Simulation summary

| Crystal | Space group | System | Method | Remark | Result |
|---|---|---|---|---|---|
| In2AlP2As | P3m1, No. 156 | -0.8% equibiaxial strain in (0001) | PET-OMAD-S (machine-learned potential) | - | strain energy Es 1.338 meV/atom; mean in-plane stress (negative in compression) -1.103 GPa |
| Au8Ag3 | C2/m | +1.5% biaxial strain in the (001) plane | PET-MAD-S 1.6 (machine-learned potential) | - | strain energy Es 2.497 meV/atom; mean in-plane stress (negative in compression) 1.394 GPa |
| TlCu2InCl6 | R-3 | -2.25% uniaxial strain along [11-20], other dimensions held | r²SCAN | - | strain energy Es 2.251 meV/atom; uniaxial stress (tension positive) -0.952 GPa |
| Hg5Se4Te | P3m1, No. 156 | -1% [0001] uniaxial strain | Stillinger-Weber (force field) | - | strain energy Es 0.510 meV/atom; uniaxial stress (tension positive) -0.553 GPa |
| Tl3AsS3 | R3m | +1.6% biaxial strain in the (0001) plane | DFT-LDA | - | strain energy Es 1.483 meV/atom; mean in-plane stress (negative in compression) 0.615 GPa |
| Sr3Ca3HfO8 | C2/m, No. 12 | +1% [001] uniaxial strain | CHGNet 0.3.0 (machine-learned potential) | - | strain energy Es 0.514 meV/atom; uniaxial stress (tension positive) 1.016 GPa |
| MgSnP2O8 | C2/m, No. 12 | +1% equibiaxial strain in (010) | MACE-MPA-0 (machine-learned potential) | - | strain energy Es 0.966 meV/atom; mean in-plane stress (negative in compression) 1.274 GPa |
| alpha-SrAl2O4 | - | -1.5% biaxial strain parallel to (010), zero out-of-plane strain | rigid-ion Morse (force field) | - | strain energy Es 3.275 meV/atom; mean in-plane stress (negative in compression) -2.724 GPa |
| 3R-AgInO2 | - | -2% equibiaxial strain in (11-20) | GAM | - | strain energy Es 9.190 meV/atom; mean in-plane stress (negative in compression) -4.535 GPa |
| InGaAl3P5 | R3m | +3.6% biaxial strain in the (0001) plane | GFN1-xTB (tight binding) | - | strain energy Es 23.68 meV/atom; mean in-plane stress (negative in compression) 4.430 GPa |
| PbGe3C2 | P3m1, No. 156 | -2.25% biaxial strain parallel to (11-20), zero out-of-plane strain | CHGNet 0.3.0 (machine-learned potential) | doubtful: it relaxed to a cell whose proportions differ from the given one's by over 8% | strain energy Es 6.591 meV/atom; mean in-plane stress (negative in compression) -2.416 GPa |
| AgSn2Se3 | Immm, No. 71 | -2% equibiaxial strain in (001) | SevenNet-0 (machine-learned potential) | - | strain energy Es 5.039 meV/atom; mean in-plane stress (negative in compression) -1.636 GPa |
| Ba3ZrTi2O9 | Amm2 | -0.5% biaxial strain in the (001) plane | rigid-ion Morse (force field) | doubtful | strain energy Es 0.753 meV/atom; mean in-plane stress (negative in compression) -1.787 GPa |
| orthorhombic MoB | - | +0.8% [010] uniaxial strain | PET-MAD-S 1.6 (machine-learned potential) | - | strain energy Es 0.689 meV/atom; uniaxial stress (tension positive) 2.569 GPa |
| Cu4Al | P213, No. 198 | +1% equibiaxial strain in (001) | PET-OMat-S (machine-learned potential) | - | strain energy Es 1.116 meV/atom; mean in-plane stress (negative in compression) 1.380 GPa |
| YMnFeGe2 | I-4m2, No. 119 | +1.5% equibiaxial strain in (001) | DFT-LDA | - | strain energy Es 4.640 meV/atom; mean in-plane stress (negative in compression) 3.168 GPa |
| In3GaAs4 | Amm2, No. 38 | +4.5% biaxial strain parallel to (001), zero out-of-plane strain | r²SCAN | - | strain energy Es 42.51 meV/atom; mean in-plane stress (negative in compression) 4.823 GPa |
| Ti6O | P-31c | -1% biaxial strain in the (0001) plane | SevenNet-0 (machine-learned potential) | - | strain energy Es 1.566 meV/atom; mean in-plane stress (negative in compression) -1.687 GPa |
| K2TaAlO6 | Fm-3m, No. 225 | -3% [001] uniaxial strain | PET-OMat-S (machine-learned potential) | - | strain energy Es 8.153 meV/atom; uniaxial stress (tension positive) -7.402 GPa |
| L12 TiCo3 | Pm-3m, No. 221 | +1.6% [111] uniaxial strain | CHGNet 0.3.0 (machine-learned potential) | - | strain energy Es 1.311 meV/atom; uniaxial stress (tension positive) 2.359 GPa |
| GeSb2Te4 | R3m | +2.25% shear strain between [1-100] and [0001] | BEEF-vdW | - | strain energy Es 0.425 meV/atom; shearing stress (τ) 0.178 GPa |
| Ag5Au2 | C2/m | +1% biaxial strain in the (100) plane | PET-OMAD-S (machine-learned potential) | - | strain energy Es 1.498 meV/atom; mean in-plane stress (negative in compression) 1.428 GPa |
| RuAsSe | P21 | +1% biaxial strain in the (001) plane | PET-OMAD-S (machine-learned potential) | - | strain energy Es 3.427 meV/atom; mean in-plane stress (negative in compression) 3.107 GPa |
| AgCuS | Cmcm | -3% biaxial strain in the (001) plane, other dimensions held | PBEsol+D3 | doubtful: it relaxed to a cell whose proportions differ from the given one's by over 8% | strain energy Es 24.75 meV/atom; mean in-plane stress (negative in compression) -8.727 GPa |